First-principles data

At the r²SCAN level, PdAg₂₄Sn₇ (#44) shows a density ρ of 9.88 g/cm^3, an energy relative to competing phases of 43 meV/atom, an E_coh of 2.98 eV per atom and a density of states at the Fermi level of 0.26 per eV per atom.